Simulation summary

Formula, Symmetry, Case, Method, Remark, Result
Pnma Ir3Si4(100) on C2/c Ta2O5(100), -, -, r2SCAN+rVV10, -, minimum atom–atom distance between film and substrate 1.69 angstrom; interface dipole 0.000289 eV
Ta3Ti/amorphous ZrO2 interface, -, -, r2SCAN with HSE06 band edges, a learned potential made the glass; doubtful, Schottky barrier Φ_p 4.08 eV
K2PdCl6(100) (Fm-3m) with a PbS(100) (Fm-3m) overlayer, -, -, r2SCAN+rVV10, -, W_sep 0.213 J m-2; minimum atom–atom distance between film and substrate 3.29 angstrom; interface dipole -0.0425 eV
AuMo/amorphous SiO2 interface, -, -, r2SCAN meta-GGA, a learned potential made the glass, WF_eff 4.25 eV; vacuum work function of the separated metal slab 4.61 eV; unrelaxed interfacial separation energy per unit area 0.214 J m-2
FeGa3(111) (P42/mnm) with a WSe2(0001) (P63/mmc) overlayer, -, -, r2SCAN+rVV10, -, W_sep 0.565 J m-2; minimum atom–atom distance between film and substrate 2.55 angstrom; interface dipole -0.0111 eV
NaLuS2(10-14) (R-3m) with a HfO2(001) (P42/nmc) overlayer, -, -, r2SCAN+rVV10, -, W_sep 0.673 J m-2; minimum atom–atom distance between film and substrate 2.23 angstrom; interface dipole 0.406 eV
GaN with an amorphous Si0.7Er0.3O1.85 overlayer, -, -, r2SCAN with hybrid band edges, a learned potential made the glass; 4f levels left out, hole barrier height 1.36 eV
CaIn2P2(0001) (P63/mmc) with a NaH(100) (Fm-3m) overlayer, -, -, r2SCAN+rVV10, -, W_sep 0.746 J m-2; minimum atom–atom distance between film and substrate 1.82 angstrom; interface dipole -2.15 eV
"C(111) (Fd-3m)/CaCN2(01-12) (R-3m) interface, coincidence cell 2", -, -, r2SCAN+rVV10 with HSE06 band edges, -, valence-band edge of the film above that of the substrate -0.148 eV; conduction-band edge of the film above that of the substrate 0.303 eV
monolayer PtS2 on Ir(100), -, -, r2SCAN+rVV10, the sheet didn't stay whole, unrelaxed separation energy per unit area 2.19 J m-2; interlayer distance 2.10 angstrom; WF of the contact 5.75 eV; sheet-induced vacuum level shift -0.362 eV
Pm-3m MgAg(100) on R-3c Ga2O3(01-12), -, -, r2SCAN+rVV10 with HSE06 band edges, this method failed a lab check: a barrier's change between two metals on one substrate, Schottky barrier Φ_n 0.153 eV; Schottky barrier Φ_p 4.48 eV
CaS(100) (Fm-3m) with a SnF4(001) (I4/mmm) overlayer, -, -, r2SCAN+rVV10, -, W_sep 0.584 J m-2; minimum atom–atom distance between film and substrate 2.34 angstrom; interface dipole 1.96 eV
InGaN2(100) (Pmc21) [wurtzite (11-20)] with a Th(100) (Fm-3m) overlayer, -, -, r2SCAN+rVV10, this method failed a lab check: work of separation, W_sep 3.09 J m-2
Im-3m Na(100) on I4/mcm Zr2Ni(101), -, -, r2SCAN+rVV10, -, W_sep 1.08 J m-2; minimum atom–atom distance between film and substrate 2.72 angstrom; work function difference (film minus the substrate) -0.918 eV
Nb3Au(100) (Pm-3n)/Sb2Se3(100) (Pnma), -, -, r2SCAN+rVV10 with HSE06 band edges, this method failed a lab check: a barrier's change between two metals on one substrate, Schottky barrier Φ_n 0.659 eV; Schottky barrier Φ_p 0.682 eV
P4/mbm Nb3B2(100) on P63/mmc BN(0001), -, -, r2SCAN+rVV10, this method failed a lab check: work of separation, W_sep 0.624 J m-2
MoSi2(101) (I4/mmm)/NaNO3(0001) (R-3c), -, -, r2SCAN+rVV10 with HSE06 band edges, this method failed a lab check: a barrier's change between two metals on one substrate, Schottky barrier Φ_n 0.592 eV; Schottky barrier Φ_p 4.54 eV
I4/mmm TiH2(112) on I-42d AgGaTe2(110), -, -, r2SCAN+rVV10, this method failed a lab check: work of separation, W_sep 1.19 J m-2
Fe(110) on LaGaO3(100) (orthorhombic perovskite structure), -, -, r2SCAN+rVV10 with HSE06 band edges, -, Schottky barrier Φ_n 1.83 eV
monolayer PtTe2 stacked on monolayer MoSi2N4, -, -, HSE06 with r2SCAN's spin-orbit shift, -, theoretical band gap of the bottom layer 2.40 eV; theoretical band gap of the top layer 0.646 eV
SrSb2O6(11-20) (P-31m)/MgF2(101) (P42/mnm) interface, -, -, r2SCAN+rVV10 with HSE06 band edges, -, valence-band edge of the film above that of the substrate 1.04 eV; conduction-band edge of the film above that of the substrate -3.74 eV
iron disilicide (201) surface, "Cmce, No. 64", ISPIN = 1, r2SCAN meta-GGA, -, surface energy γ 2.3 J m-2
KLaO2(0001) (R-3m) with an Al(111) (Fm-3m) overlayer, -, -, r2SCAN+rVV10, this method failed a lab check: work of separation, W_sep 0.282 J m-2
Fm-3m Al(110) on Pm-3m Ca3PN(110), -, -, r2SCAN+rVV10, -, minimum atom–atom distance between film and substrate 1.88 angstrom; interface dipole 2.87 eV